{"formula": "a-InGaZnO (In:Ga:Zn = 2:2:1)", "case": "O atom (bonded to 2 Ga and 1 Zn at 1.80 to 1.96 Å), defect-free, quenched sample 2", "xc": "r2SCAN with semicore states", "remark": "such values missed their lab check; a learned potential made the glass", "C_Q(¹⁷O) [MHz]": 5.64}
{"formula": "amorphous InGaZnO4 (cooled at 270 K/ps)", "case": "O atom (bonded to 3 Ga at 1.85 to 1.90 Å), defect-free, quenched sample 6", "xc": "HSE06 on r2SCAN geometries", "remark": "such values missed their lab check; a learned potential made the glass", "C_Q(¹⁷O) [MHz]": 5.75}
{"formula": "a-InGaZnO (In:Ga:Zn = 1:1:2)", "case": "O atom (bonded to 1 In and 3 Zn; 3.79 Å from the defect) at interstitial H (charge -1; as a hydroxyl; nearest metals Zn at 2.3 Å, Zn at 2.4 Å, In at 2.5 Å, Zn at 2.8 Å and Zn at 3.1 Å)", "xc": "LAK on r2SCAN geometries", "remark": "such values missed their lab check; a learned potential made the glass; metals trap two of the electrons, and in HSE06 such forms are almost never as stable as charge +1", "C_Q(¹⁷O) [MHz]": 1.59}
{"formula": "amorphous In2O3", "case": "O atom (bonded to 4 In; 3.50 Å from the defect) at interstitial H (charge -1; as H on metal; nearest metals In at 1.8 Å, In at 2.0 Å, In at 2.5 Å, In at 3.3 Å and In at 3.7 Å)", "xc": "HSE06 on r2SCAN geometries", "remark": "such values missed their lab check; a learned potential made the glass; usually not the lowest form at this charge; the sign means little, as η is near 1", "C_Q(¹⁷O) [MHz]": 2.06}